DFT results

Hf3NbAl12 (Im-3m) / PBEsol / formation enthalpy: -0.35 eV per atom
MnSe (P-3m1), -2% biaxial strain in the (0001) plane / PBEsol+DMFT / calculated energy band gap: 2.42 eV; vs lab value: unstrained MnSe (NaCl type, Fm-3m): band gap 2.5 eV